Computed values

According to r²SCAN, a (010) film of YbF3 (about 10 Å thick, with Br for the outermost F) (remark: doubtful: the result may owe much to the strain of another method's geometry; 4f levels left out) has an ionization potential of 5.5 eV.
At the r²SCAN level, the (110) face of HgRb2O2 [I4/mmm, #139] (11.6 Å thick film) shows an ionization potential of 4.0 eV.